When Co at the Cu position in Cu4PdSb (space group F-43m) (substitution level 1/16) is calculated with PBEsol+DMFT, the maximum PM-phase persistent d-shell moment is 1.075 Bohr magnetons and the max. d-shell μ_inst is 1.631 Bohr magnetons. When ErSe2Tl (space group R-3m) is calculated with EV93, the magnetic moment is 0.7 Bohr magnetons per atom. When the La2Pd2RhSn3Y (010) surface (space group Amm2) (6.5 Å thick film) is calculated with PBEsol, the E_vac − E_F is 2.6 eV. When a neutral vacancy on the Ti sublattice in TeTi2 (space group I4/mmm) (Ti-rich limit, 27-atom supercell) is calculated with PBEsol, the formation enthalpy is 1.3 eV. When In2Mg6N (space group Fm-3m) is calculated with PBEsol, the heat of formation is -0.3 eV atom⁻¹. When Ag2GaSnSr (space group I4mm) is calculated with PBEsol, the DOS near E_F (about ±0.4 eV) is 0.428 states/eV per atom. When ordered In0.6Ga0.4P0.6Sb0.4 (space group F222) is calculated with GAM, the computed VBM–CBM gap is 0.0 eV. We ran HSE06 on the (10-10) surface of MgYRh (space group P-62m) (6.3 Å film) and found that its DOS near E_F (about ±0.2 eV) is 0.303 states/eV per atom. When Ge at the Ga position (site 2 of 3) in ordered Ga0.75Al0.25As0.5Sb0.5 (space group P1) (substitution level 1/12) is calculated with r²SCAN, the substitution energy E_sub is 1.3 eV. We ran r²SCAN on Sb substituting for Nb (next to 2 C and 4 N) in TiNb3C2N2 (space group I4/mmm) (1 in 12) and found that its DOS near E_F (about ±0.4 eV) is 0.375 states/eV per atom. When the CaO2Zn (10-10) surface (space group P3_121) (6.3 Å thick film) is calculated with rigid-ion Morse (force field), the γ_surf is 1.2 J m⁻². When ordered Mg0.25Cd0.25Zn0.5Te0.625Se0.375 (space group Pm) is calculated with PBEsol, the harmonic average of the effective mass of holes over crystal directions is 0.249 m₀ and the E_mix (ref. MgCdZn2Te4 and MgCdZn2Se4, both R3m) is 9.897 meV atom⁻¹. When a neutral vacancy on the Si sublattice (site 2 of 3) in ordered Ge1.5Si1.5C (space group Pmm2) (32-atom supercell) is calculated with PBEsol+D3, the DOS near E_F (about ±0.4 eV) is 0.145 states/eV per atom. When BaKSb (space group P6_3/mmc) is calculated with GW (G0W0@PBEsol), the computed VBM–CBM gap is 0.9 eV. When a neutral As antisite on the In site (site 1 of 2) in AsGa2InN2 (space group P3m1) (48-atom supercell) is calculated with LDA, the largest local magnetic moment (spin contribution) is 0.000 Bohr magnetons. When In4O9Y2 (space group Cm) is calculated with HSE06 (remark: doubtful: it includes the strain energy of another functional's geometry), the E_mix (ref. Y2O3 and In2O3, both C2/m) is -7.334 meV atom⁻¹. When Cd2S2TeZn (space group P3m1) is calculated with r²SCAN, the unit-cell parameter a is 4.183 angstrom and the length of lattice vector c is 10.46 angstrom. When the Ge2Nb3 (100) surface (space group P4/mbm) (13.6 Å thick film) is calculated with LDA, the DOS near E_F (about ±0.2 eV) is 0.659 states/eV per atom. When a sheet of As2SeTe2 (space group R-3m) (number of layers: 1) is calculated with r²SCAN+D3(BJ), the computed smallest direct gap is 1.087 eV. We ran HISS on a neutral vacancy on the Ag sublattice in AgLaMg2 (space group F-43m) (64-atom supercell) and found that its DOS near E_F (about ±0.4 eV) is 0.536 states/eV per atom. When a (110) film of IrSr2 (ca. 8 Å thick) is calculated with mBEEF, the E_vac − E_F is 2.8 eV. We ran HSE06 on the ordered Cd0.2Zn0.8S0.8Se0.2 (100) surface (space group I-4m2) (7.8 Å thick film) and found that its average nearest-neighbor distance is 2.331 angstrom, its slab thickness between the outermost nuclei is 6.446 angstrom and its shortest interatomic distance d_min is 2.283 angstrom. We ran SevenNet-l3i5 (machine-learned potential) on N at the O position in AlLa2OSr (space group P2/m) (substitution level 1/6) and found that its substitution energy E_sub is 3.0 eV. When Co3Fe13 (space group P4/mmm) is calculated with r²SCAN+rVV10, the computed VBM–CBM gap is 0.0 eV.